First-principles data

formula, space group, case, method, remark, result
BaBiS₂F(100) surface, "P4/nmm, no. 129", d_slab = 10.3 Å, PET-MAD-S 1.6+D3(BJ) (machine-learned potential), -, surface energy 0.7 J/m^2
Pd₂AuZn₃, "P4/mmm, no. 123", -, r²SCAN, -, electronic DOS in a window of about ±0.4 eV centered on the Fermi energy 0.287 states/eV per atom
Sn2Si5C6Ge, R3m, "B substituting for C (site 4 of 6), 1 in 18", BEEF-vdW, -, electronic DOS in a window of about ±0.4 eV centered on the Fermi energy 0.057 states/eV per atom
SnGeSi₄, "P3m1, no. 156", "neutral Si vacancy (V_Si) (site 7 of 8), periodic cell with 36 atoms", LDA, -, electronic DOS in a window of about ±0.4 eV centered on the Fermi energy 0.166 states/eV per atom
Li₂SrAsH, "Cmcm, no. 63", -, PBEsol, -, electron effective mass m* 0.72 m_0
Sn4SeS3Te4, Cm, -, r²SCAN+rVV10, -, E_f -0.3 eV atom⁻¹
Fe₆Co₃Ni₃Pt₂, "Amm2, no. 38", -, r²SCAN, -, net magnetization 1.9 μ_B/atom
Y₄Ag₃Zn, "P4/mmm, no. 123", -, AM05, -, electronic DOS in a window of about ±0.4 eV centered on the Fermi energy 0.894 states/eV per atom
ScAsTe, "Pnma, no. 62", -, r²SCAN, doubtful: the gap is so narrow that the bands may be inverted, orientationally averaged effective hole mass (harmonic average) 0.351 m_0
HfZrTi₄N₆, "P3m1, no. 156", -, HISS, -, electronic DOS in a window of about ±0.4 eV centered on the Fermi energy 0.311 states/eV per atom
SrCaAuAl, Amm2, "neutral Al-on-Sr antisite, 24-atom cell, from the pure elements", HSE06, doubtful: it includes the strain energy of another functional's geometry, formation enthalpy 0.5 eV
PtSn2, P21/c, "(010) surface, 13.1 Å film", MS-PBEl, doubtful: it includes the strain energy of another functional's geometry, surface energy 0.8 J/m^2
V6NiP, P3, -, HSE06, -, electronic DOS in a window of about ±0.4 eV centered on the Fermi energy 0.721 states/eV per atom
CaRh₃GaGe, "P6̄m2, no. 187", "neutral Ga on the Ge site (Ga_Ge), 36-atom host supercell, chemical potentials taken from the elemental phases", BLYP, doubtful: it includes the strain energy of another functional's geometry, formation enthalpy 0.0 eV
LaAgZn2, Fm-3m, "(110) surface, 9.7 Å film", HISS, -, theoretical energy band gap 0.0 eV
RbLiWO4, I-4, "(100) surface, 14.4 Å film", SG4, doubtful: it includes the strain energy of another functional's geometry, surface energy 0.2 J/m^2